DFT results

Within DFT (r2SCAN), an In atom (bonded to 6 O; to 5 O without the defect; 2.73 Å from the defect) at interstitial H (charge -1; as a hydroxyl; nearest metals Zn at 2.6 Å, In at 2.7 Å, In at 2.7 Å, Ga at 3.0 Å and Ga at 3.3 Å) in amorphous InGaZnO4 of low density (5.24 g/cm³) (remark: not checked against measurements; a learned potential made the glass; metals trap two of the electrons, and in HSE06 such forms are almost never as stable as charge +1; includes a lasting rearrangement of the glass; without the cell's charged background, about 0.2 eV higher per unit of positive charge; with the core hole its sign may differ) is found to have an In 1s BE shift (initial state only) vs. mean In BE of the defect-free film of -0.09 eV and an In 1s binding energy shift without final-state effects, relative to the same atom in the absence of the defect of 0.27 eV.